RhNiAl2 [P4/mmm] by GGA-PBE -> V/N 12.9 Å³/atom
Rb2Na [P-3m1] by LDA -> density of electronic states g(E) within roughly 0.4 eV on either side of the Fermi level 0.707 states/eV per atom